Calculated properties

## unsupported 6-cation-layer (100) slab cleaved from ferroelectric o-HfO$_{2}$ (Pca21), polar axis ∥ c, adsorbate-free
r²SCAN+rVV10 results
remark: this method missed its lab check
cation interlayer relaxation Δd_1,2 vs. bulk (counted from the surface inward, top and bottom averaged): 1.4 %
cation interlayer relaxation Δd_2,3 vs. bulk (counted from the surface inward, top and bottom averaged): 0.9 %
cation interlayer relaxation Δd_3,4 vs. bulk (counted from the surface inward, top and bottom averaged): 0.6 %

## a free-standing (211) film of 5 cation layers cut from antipolar orthorhombic (Pbca) ZrO2, indexed on a 10.1 × 5.3 × 5.1 Å cell, with 8 H2O taken up on each face per 91 Å² cell
r²SCAN+rVV10 results
remark: not checked against measurements
cation interlayer relaxation Δd_1,2 vs. bulk (counted from the surface inward, top and bottom averaged): -0.2 %
cation interlayer relaxation Δd_2,3 vs. bulk (counted from the surface inward, top and bottom averaged): 0.1 %

## a free-standing (001) film of 6 cation layers cut from tetragonal (P42/nmc) Hf0.5Zr0.5O2, indexed on a 3.6 × 3.6 × 5.2 Å cell, Hf and Zr in alternate planes, with 2 NH3 taken up on each face per 26 Å² cell
r²SCAN+rVV10 results
remark: not checked against measurements; it may have no barrier to the lower form; only metastable
cation interlayer relaxation Δd_1,2 vs. bulk (counted from the surface inward, top and bottom averaged): 0.6 %
cation interlayer relaxation Δd_2,3 vs. bulk (counted from the surface inward, top and bottom averaged): 0.7 %
cation interlayer relaxation Δd_3,4 vs. bulk (counted from the surface inward, top and bottom averaged): 0.5 %